DFT results

Q: What does r2SCAN give for monoclinic K3Sr2AmO6 in C2/m, monoclinic?
A: The ⟨V_Bader⟩(K) is 19.7 Å3, the ⟨V_Bader⟩(Sr) is 17.2 Å3, the ⟨V_Bader⟩(Am) is 15.0 Å3 and the ⟨V_Bader⟩(O) is 16.7 Å3.

Task: estimate the r2SCAN+rVV10 result for triclinic C8H24N6NiO4 in P-1, triclinic.
Answer: ⟨V_Bader⟩(N) 10.0 Å3, ⟨V_Bader⟩(H) 5.7 Å3, ⟨V_Bader⟩(Ni) 9.3 Å3, ⟨V_Bader⟩(C) 8.1 Å3 and ⟨V_Bader⟩(O) 15.9 Å3

Task: estimate the r2SCAN result for tetragonal LaCuAl3 in I-4m2, tetragonal.
Answer: ⟨V_Bader⟩(La) 23.2 Å3, ⟨V_Bader⟩(Cu) 21.0 Å3 and ⟨V_Bader⟩(Al) 18.5 Å3

Q: What does r2SCAN give for hexagonal MgRh6Ge4 in P-6m2, hexagonal?
A: The ⟨V_Bader⟩(Mg) is 6.6 Å3, the ⟨V_Bader⟩(Rh) is 17.4 Å3 and the ⟨V_Bader⟩(Ge) is 13.7 Å3.

Q: What does r2SCAN give for tetragonal NiRh3In4 in I4/mmm, tetragonal?
A: The ⟨V_Bader⟩(Ni) is 13.9 Å3, the ⟨V_Bader⟩(Rh) is 18.1 Å3 and the ⟨V_Bader⟩(In) is 15.3 Å3.

Task: estimate the r2SCAN+U result for triclinic Li2Fe2Si4O11 in P-1, triclinic.
Answer: ⟨V_Bader⟩(Li) 3.4 Å3, ⟨V_Bader⟩(Fe) 9.9 Å3, ⟨V_Bader⟩(Si) 2.8 Å3 and ⟨V_Bader⟩(O) 15.6 Å3

Task: estimate the r2SCAN+rVV10 result for monoclinic sodium tetraamidogallate (NaGa(NH2)4) in P21/c, monoclinic.
Answer: ⟨V_Bader⟩(Na) 9.4 Å3, ⟨V_Bader⟩(Ga) 10.3 Å3, ⟨V_Bader⟩(N) 19.3 Å3 and ⟨V_Bader⟩(H) 4.6 Å3

Task: estimate the r2SCAN+U result for CaMn2HfO6 in R3.
Answer: ⟨V_Bader⟩(Ca) 11.5 Å3, ⟨V_Bader⟩(Mn) 8.2 Å3, ⟨V_Bader⟩(Hf) 10.4 Å3 and ⟨V_Bader⟩(O) 13.0 Å3